Computed values

Compound	Space group	Functional	Remark	Highest-frequency Γ mode without LO–TO splitting [cm⁻¹]
TiIr4Al5	P4/mmm	GGA-PBEsol	without LO-TO splitting	446
Ti2MoNi	P4/mmm	SevenNet-l3i5 (machine-learned potential)	without LO-TO splitting	260
In6 La5 Sr1	Immm	MACE-MPA-0 (machine-learned potential)	without LO-TO splitting	125
Ga1 In1 S1 Se2	R3m	vdW-DF2	without LO-TO splitting	346
Pt2 Sn1 Y2	P4/mbm	MACE-MPA-0 (machine-learned potential)	without LO-TO splitting	180
Ta3 Te2	I4/mmm	rVV10	without LO-TO splitting	196
Ni1 Pt2 Ru3	Cm	GGA-PBEsol	without LO-TO splitting	259
Co2 Cu1 Ni2	P-3m1	EAM (force field)	without LO-TO splitting	299
Ge2 Pd1 Pt5 Si1	Amm2	PET-OMAD-S (machine-learned potential)	without LO-TO splitting	350
Co1 Mo1 Ru2	P-6m2	GGA-PBEsol	without LO-TO splitting	264
VNi3	P63/mmc	MEAM (force field)	without LO-TO splitting	417
Ir5 Ta1	Cmmm	GGA-PBEsol	without LO-TO splitting	209
Ca3 Ga1 Zn2	P4/mmm	PET-OMat-S (machine-learned potential)	without LO-TO splitting	169
Cr2 W1	P6_3/mmc	GGA-PBEsol	without LO-TO splitting	403
Cu1 Sb1 Se3 Sn1	P2_1/m	SevenNet-l3i5 (machine-learned potential)	without LO-TO splitting	172
Al1 Au1 S2	P4_2/m	GGA-PBEsol	without LO-TO splitting	495
Bi1 Mo1 O4	Pnc2	PET-OMat-S (machine-learned potential)	without LO-TO splitting	720
As2 Cs1 In1 Mg1	C2/m	PET-MAD-S 1.6 (machine-learned potential)	without LO-TO splitting	293
Fe5 Pd4 Pt1	P4/mmm	EAM (force field)	without LO-TO splitting	242
Pd4 W1	I4/m	EAM (force field)	without LO-TO splitting	178
Al6 Au2 Pd1	Immm	GGA-PBEsol	without LO-TO splitting	313
ScPd2In2	P-3m1	PET-OMAD-S (machine-learned potential)	without LO-TO splitting	223
KBaSb	P63/mmc	AM05	without LO-TO splitting	138
Mo1 S3 Ta1 Te1	P2/m	rVV10	without LO-TO splitting	383